Computed values

According to PBEsol ΔSCF on r²SCAN geometries, the Mg-Mg pair (MgIn–MgIn) in bixbyite In2O3 (charge 0, on the In site with 6 O at 2.13 to 2.23 Å, atom: Mg with 6 O at 2.04 to 2.12 Å, part of the defect) (remark: such values missed their lab check, which had only other elements; the frozen core may make Mg's shifts 10 to 20% too large) has a core-level Mg 2p binding-energy shift (relative to Mg on In's site at charge -1) of 0.34 eV.